Simulation summary

Calculations on a trigonal InAlBAs3(11-20) slab (P3m1, No. 156) (7.9 Å slab) with WC yield a conduction band minimum below the vacuum level of 4.15 eV.
With HSE06@PBE, we obtain for a sheet of orthorhombic SiP (Cmc21) (1 layer) a conduction band minimum below the vacuum level of 3.58 eV.
Calculations on a rhombohedral Pb2TeS(11-20) slab (R-3m, No. 166) (8.7 Å slab) with GGA-PBE yield a conduction band minimum below the vacuum level of 3.57 eV.
Calculations on a trigonal AlGaP2(11-20) slab (P3m1, No. 156) (7.8 Å slab) with GGA-PBEsol yield a conduction band minimum below the vacuum level of 3.89 eV.
Calculations on a tetragonal scandium(III) phosphate(100) slab (I-4, No. 82) (14.3 Å slab) with r²SCAN yield a conduction band minimum below the vacuum level of 3.72 eV.
Calculations on the (110) surface of ZnSnSb2 (I-42d) (4.4 Å film) with SCAN yield a conduction band minimum below the vacuum level of 4.40 eV.
With PBE+D3(BJ), we obtain for a free-standing 2D crystal of hexagonal gallium monotelluride (N = 2 layers) a conduction band minimum below the vacuum level of 4.08 eV.
Calculations on the (11-20) surface of GeSb2Se4 (R-3m) (3.8 Å film) with r²SCAN yield a conduction band minimum below the vacuum level of 3.95 eV.
With HSE, we obtain for the (110) surface of AlSb (F-43m) (4.4 Å film) a conduction band minimum below the vacuum level of 3.57 eV. Experimentally, it has an electron affinity of 3.65 eV (single crystal, (110) face, photoelectric threshold minus gap).
With GGA-PBEsol, we obtain for a tetragonal magnesium dihydride(100) slab (20.1 Å slab) a conduction band minimum below the vacuum level of 2.94 eV.
With rSCAN, we obtain for a wurtzite aluminum monophosphide(10-10) slab (16.7 Å slab) a conduction band minimum below the vacuum level of 3.88 eV.
With BLYP, we obtain for Ti_Sb in a sheet of BiSbTe3 (1/4 substitution) (remark: doubtful) a conduction band minimum below the vacuum level of 3.75 eV.
Calculations on a trigonal GaAl2AsSb2(11-20) slab (P3m1, No. 156) (4.3 Å slab) with GGA-PBE yield a conduction band minimum below the vacuum level of 3.66 eV.
With HSE06@PBE, we obtain for a (001) thin film of potassium iodide (film thickness ~11 Å) a conduction band minimum below the vacuum level of 1.58 eV.
Calculations on a tetragonal Mg2SSe(110) slab (P4/mmm, No. 123) (13.3 Å slab) with DFT-LDA yield a conduction band minimum below the vacuum level of 3.40 eV.
With GGA-PBE, we obtain for a zincblende gallium mononitride(110) slab (F-43m, No. 216) (6.4 Å slab) a conduction band minimum below the vacuum level of 3.96 eV. As measured, GaN (wurtzite, P63mc) has an electron affinity of 4.1 eV (298 K).
With PBE0@PBE, we obtain for a monoclinic Ga3P2As(010) slab (Cm, No. 8) (5.8 Å slab) a conduction band minimum below the vacuum level of 4.39 eV.
Calculations on a sheet of Li3AuH4O4 (Cm) (1 layer) with DFT-LDA (remark: doubtful) yield a conduction band minimum below the vacuum level of 3.04 eV.
Calculations on a corundum-type dirhodium trioxide(0001) slab (9.4 Å slab) with revPBE yield a conduction band minimum below the vacuum level of 4.36 eV.
Calculations on a rhombohedral AgLiCl2(10-10) slab (R-3m, No. 166) (6.4 Å slab) with r²SCAN yield a conduction band minimum below the vacuum level of 4.42 eV.
With GGA-PBEsol, we obtain for a tetragonal Al2GaAs3(100) slab (I-4m2, No. 119) (10.0 Å slab) a conduction band minimum below the vacuum level of 4.53 eV.
Calculations on a 4H-germanium(0001) slab (P63/mmc, No. 194) (H-terminated 13.1 Å slab) with GGA-PBE yield a conduction band minimum below the vacuum level of 4.09 eV.
With r²SCAN, we obtain for a cubic CaMgGe(110) slab (F-43m, No. 216) (9.6 Å slab) a conduction band minimum below the vacuum level of 2.69 eV.
With GGA-PBE, we obtain for a perovskite barium zirconium trisulfide(001) slab (7.0 Å slab) a conduction band minimum below the vacuum level of 4.24 eV.